Computed values

Crystal, Symmetry, Functional, Calculated band gap [eV], experiment
Ca2MnRuGe2 (calcium manganese ruthenium germanide), No. 115, r2SCAN, 0.00, -
RbMn2N2, I4/mmm, r2SCAN, 0.00, -
Sr2RuH5 (strontium ruthenium hydride), No. 123, HSE06, 0.00, -
NaPS3, No. 20, HSE06, 3.72, -
1T-ferrous iodide, -, PBE, 0.00, -
NaCuTe (sodium copper telluride), No. 129, DD-r2SCANH with spin-orbit coupling, 1.82, -
HgP2 (mercury phosphide), No. 33, HSE06 with spin-orbit coupling, 1.92, -
spinel cadmium aluminum sulfide, -, r2SCANh, 3.60, "CdAl2S4 (tetragonal, I-4): band gap 4.2 eV (approximate)"